Simulation summary

Calculations on the (10-10) surface of CoPt5 [P-62m] (12.3 Å film) with HISS yield a theoretical band gap of 0.0 eV.
With PBEsol, we obtain for the PtTlAsO6 (11-20) surface [P312, #149] (thickness t = 7.6 Å) (remark: doubtful: the gap is so narrow that the bands may be crossed or inverted) a theoretical band gap of 0.1 eV.
Calculations on the SnGaCu2La (100) surface [P4/nmm, #129] (thickness t = 8.7 Å) with HSE06 yield a theoretical band gap of 0.0 eV.
Calculations on Cd6Sr2RaAs6 [P-31m, #162] with HSE06 yield a theoretical band gap of 0.8 eV.
With BLYP, we obtain for Pd8Au2Te [C2/m] a theoretical band gap of 0.0 eV.
Calculations on the Cu3Ni2Ru2 (11-20) surface [R3m, #160] (thickness t = 6.4 Å) with HSE06 yield a theoretical band gap of 0.0 eV.
Calculations on Pt5Ti [Cmmm, #65] with HISS yield a theoretical band gap of 0.0 eV.
With r2SCAN, we obtain for the Al2BP2As (100) surface [I-4m2, #119] (thickness t = 7.3 Å) a theoretical band gap of 0.4 eV.
With HSE06, we obtain for Mo6CoRh [Pm-3] a theoretical band gap of 0.0 eV.
Calculations on the Zr2BTe (11-20) surface [P6_3/mmc, #194] (thickness t = 5.4 Å) with HSE06 yield a theoretical band gap of 0.0 eV.
Calculations on the CuCo3 (11-20) surface [R-3m, #166] (thickness t = 6.1 Å) with HSE06 yield a theoretical band gap of 0.0 eV.
With HISS+SOC, we obtain for the strontium tellurate (001) surface [P2/c, #13] (thickness t = 10.6 Å) a theoretical band gap of 4.9 eV.
Calculations on the Al2Zn2Au5 (010) surface [C2/m, #12] (thickness t = 6.5 Å) with HSE06 yield a theoretical band gap of 0.0 eV.
In experiments on GaAs (phase not stated), the band gap is 1.4 eV (direct, absorption edge). Calculations on gallium arsenide [Cmc2_1, #36] with r2SCAN+D4 yield a theoretical band gap of 1.1 eV.
Calculations on Li2Na3SbO5 [Cm, #8] with HSE06 yield a theoretical band gap of 3.9 eV.
With r2SCAN, we obtain for the TiHf2N3 (100) surface [P2_1/m, #11] (thickness t = 5.4 Å) a theoretical band gap of 0.0 eV.
With r2SCAN, we obtain for the (110) surface of Tl2ZrBr6 [C2/m] (11.9 Å film) (remark: doubtful: the cells may differ in a second way, such as a distortion that only some of them made, so their differences needn't come from the stated change) a theoretical band gap of 3.0 eV.
Calculations on the zinc blende ZnPo (110) surface (thickness t = 15.5 Å) with HISS yield a theoretical band gap of 1.4 eV.
With PBEsol, we obtain for the ZnAgPt2Sc4 (11-20) surface [R-3m, #166] (thickness t = 7.0 Å) a theoretical band gap of 0.0 eV.
With HSE06, we obtain for the In3NP2 (100) surface [Imm2, #44] (thickness t = 7.9 Å) a theoretical band gap of 1.7 eV.
Calculations on Al4Pt2MoTi [Pmm2, #25] with PBEsol+DMFT yield a theoretical band gap of 0.0 eV.
Calculations on the Sn4Pd2La3 (010) surface [C2/m, #12] (thickness t = 7.0 Å) with SOGGA yield a theoretical band gap of 0.0 eV.
Calculations on NbZrSb [Pnma, #62] with HSEsol yield a theoretical band gap of 0.0 eV.
With HSE06, we obtain for the InPtMg (100) surface [I4mm, #107] (thickness t = 15.6 Å) a theoretical band gap of 0.0 eV.
With HSE06, we obtain for Ruddlesden-Popper Ba2SnO4 [I4/mmm] a theoretical band gap of 4.4 eV.
With TASK, we obtain for the ordered In0.2Al0.8P0.4As0.6 (100) surface [Imm2, #44] (thickness t = 4.0 Å) a theoretical band gap of 2.6 eV.
With r2SCAN, we obtain for the ordered Hf0.25Zr0.5Ti0.25N (010) surface [C2/m, #12] (thickness t = 4.7 Å) a theoretical band gap of 0.0 eV.
With HISS, we obtain for the AgLiC2 (11-20) surface [P-6m2, #187] (thickness t = 7.5 Å) a theoretical band gap of 2.4 eV.
With BEEF-vdW, we obtain for Al5NbTi2 [I4/mmm, #139] a theoretical band gap of 0.0 eV.
Calculations on a thin (001)-oriented layer of VHfO4 (~10 Å slab cut parallel to {110} of the tetragonal parent structure, with S occupying the outermost O sites) with HISS yield a theoretical band gap of 0.0 eV.
With HSE06, we obtain for Lu7LaSi8O28 [P1, #1] a theoretical band gap of 6.9 eV.
With r2SCAN50, we obtain for InSe2 [C2/m] a theoretical band gap of 2.8 eV.